First-principles data

Q: What does GFN1-xTB (tight binding) give for SnGeSi4N8 (Pm) (remark: doubtful)?
A: The average electron effective mass is 1.64 m_0.

Q: What does PBE+D3(BJ) give for MoWSe2Te2 (P3m1) (under biaxial strain of -0.5% in the (0001) plane)?
A: The average electron effective mass is 0.45 m_0.

Task: estimate the PBE result for La2S2Te (I4/mmm) (at 6 GPa) (remark: doubtful).
Answer: average electron effective mass 0.46 m_0

Task: estimate the r2SCAN result for Na6SnWO8 (P2) (remark: doubtful).
Answer: average electron effective mass 1.69 m_0

Task: estimate the PBE result for ZnCdGeO4 (Imma).
Answer: average electron effective mass 0.21 m_0

Task: estimate the r2SCAN result for Al3Sc2Y3N8 (Cm) (remark: doubtful).
Answer: average electron effective mass 0.79 m_0

Q: What does PBEsol give for LiBi2NbO6 (Pm) (+1% biaxial strain in the (010) plane) (remark: doubtful)?
A: The average electron effective mass is 0.89 m_0.

Q: What does r2SCAN give for InAl3N4 (P3m1)?
A: The average electron effective mass is 0.30 m_0.

Task: estimate the PBEsol+D3(BJ) result for SiGe5N8 (Pm) ((001) plane strained biaxially by +3%, remaining dimensions unchanged).
Answer: average electron effective mass 0.25 m_0

Task: estimate the PBEsol+D3 result for sulphur (P3221) (under biaxial strain of +0.75% in the (0001) plane).
Answer: average electron effective mass 0.48 m_0

Task: estimate the PBEsol result for ZnMgO2 (P3m1) (under biaxial strain of +1.5% in the (0001) plane).
Answer: average electron effective mass 0.25 m_0

Q: What does PBE give for zinc pyroarsenate (C2/m) (+2% axial strain in the [010] direction)?
A: The average electron effective mass is 0.27 m_0.